Simulation summary

When Ca1 Cd1 F6 Hg1 in P-6 is calculated with r2SCAN+rVV10, the bulk modulus is 115 GPa.
We ran r2SCAN meta-GGA on a neutral Al vacancy in V2W2AlC3 in P63/mmc and found that its change of the net moment by a vacancy is 0.00 μB.
When Ga2 Ge1 Se2 Si1 in R-3m (start: r²SCAN) is calculated with GW (G0W0@r2SCAN), the calculated band gap is 1.41 eV.
When Ba2 Hf1 O4 in I4/mmm is calculated with r2SCAN+rVV10, the density is 7.41 g/cm³, the energy above competing phases is -9 meV/atom and the cohesive energy is 6.71 eV/atom.
We ran r2SCAN meta-GGA on Hf2TiOs2Pd2 in I4/mmm and found that its net moment is 0.00 μB/atom.
When SrHfSe3 in Pnma is calculated with the study of doping limits (r2SCAN, against HSE06's band edges), the p-type doping limit above the valence-band top is -0.73 eV and the n-type doping limit below the conduction-band bottom is -0.64 eV.
We ran r2SCAN meta-GGA on Ge8 Mo1 Si8 Sn15 in C2 and found that its volume is 27.7 Å³/atom.
When La17ScZn17GeSi18 in Pm is calculated with r2SCAN meta-GGA, the bulk modulus is 82 GPa.
We ran r2SCAN+rVV10 on Ag1 In1 Se1 Te1 in I212121 and found that its energy of formation is -0.40 eV/atom.
We ran vdW-DF-cx on C1 W2 in P4/nmm and found that its density is 17.31 g/cm³, its energy above competing phases is 182 meV/atom and its states at Fermi level is 0.39 per eV per atom. In experiments on C1 W2 (hexagonal), the density is 17.27 g/cm³.
When SbO(AsO4) in P212121 is calculated with derived from a search for surface states (r2SCAN) (remark: may differ on a face or cut of like energy), the share of the crystal's semilocal gap that the face keeps is 58 %.
We ran r2SCAN meta-GGA on Al1 Co1 Ir6 in P4/mmm and found that its largest atomic moment is 2.02 μB, its magnetisation is 0.30 T, its size of the spin polarisation at Fermi level is 3 % and its lead of parallel spins over the best other order is 15 meV per magnetic atom.
We ran r2SCAN meta-GGA on Al7 Nb1 O48 Ta16 in Fmm2 (remark: the magnetic order is undecided) and found that its net moment is 0.00 μB/atom.
When Cu1 Ga1 Si1 Te4 in I-4 is calculated with HSE06 hybrid DFT, the volume is 29.1 Å³/atom.
When O4 Ti1 Zn2 in R-3 is calculated with r2SCAN meta-GGA, the hole self-trapping energy is 0.36 eV and the depth of the self-trapped hole's level is 1.21 eV.
We ran HSE06 hybrid DFT on Bi2CuO4 in P4/ncc and found that its energy of formation is -1.02 eV/atom.
We ran r2SCAN meta-GGA on Cu1 S2 Ti1 in R3m (spin-paired calculation) and found that its energy of formation is -1.11 eV/atom.
We ran r2SCAN meta-GGA on HfPt5Be in P4/mmm and found that its volume is 15.1 Å³/atom.
When C1 La2 N3 Th2 in Pmmm is calculated with r2SCAN meta-GGA, the energy of formation is -1.30 eV/atom.
When Be2 Pt2 Zn1 in P4/mbm is calculated with revTPSS, the energy of formation is -0.60 eV/atom.
When Bi3 Li1 Sr7 Te3 in R3 is calculated with r2SCAN+rVV10, the energy of formation is -1.42 eV/atom.
When Ba1 C12 O6 Ti15 in C2/m is calculated with r2SCAN meta-GGA, the energy of formation is -1.52 eV/atom.
When LiIrBe2 in Fm-3m is calculated with r2SCAN+rVV10, the density is 8.86 g/cm³, the energy above competing phases is 78 meV/atom, the cohesive energy is 4.61 eV/atom and the states at Fermi level is 0.23 per eV per atom.
We ran r2SCAN meta-GGA on Al2 Li1 N4 V1 in I-42m and found that its net moment is 0.00 μB/atom.